Computed values

Compound	System	Functional	Remark	Ni 2p3/2 BE (vs. EF, one-point calibration to experiment) [eV]
bare NiSi(010), in the setting Pnma, whose b is the shortest axis	surface Ni atom (bonded to 5 Si, and to Si of the adsorbate; level with the adsorbate-free surface's top heavy atom) beside reacted Si2H6 (split into H4Si2 (on Ni) and 2 × H (on Si)), coverage 0.89 per nm²	RPBE ΔSCF on r²SCAN+rVV10 geometries	its lab check passed, but had no case like this; the thin slab distorts; the surface is metastable, as it has a lower form; its calibration, in a metal, may not carry over; other products may be lower	853.27